Computed values

monoclinic Tl2NiSnO6 in C2, No. 5 was studied in r2SCAN+U, where its total magnetic moment per atom equals 0.00 μB/atom.
orthorhombic La3Cu3Zn8 in Immm, No. 71 was studied in DFT (r2SCAN), where its plasma energy ħω_p equals 3.51 eV, its square root of the mean-square Fermi velocity equals 4.06 ×10⁵ m/s, its ρ·λ equals 17.4 ×10⁻¹⁶ Ω m², its ħω_p,min equals 2.84 eV, its maximum plasma frequency equals 4.26 eV and its ρ0λ along the best axis equals 12.1 ×10⁻¹⁶ Ω m².